Calculated properties

DFT (r2SCAN) run on PdPtSb (P4/nmm) finished: nearest neighbours (Pd–Sb) = 2.62 Å, nearest neighbours (Pt–Sb) = 2.74 Å
r²SCAN shifted to the HSE06 gap run on NaPdSnO4 (Imma) finished: calculated onset above band gap = 0.24 eV, onset of direct absorption at 10 per μm = 2.50 eV, direct absorption at 589 nm = 0.00 per μm, efficiency of an ideal solar cell 0.5 μm thick by direct absorption = 15.1 %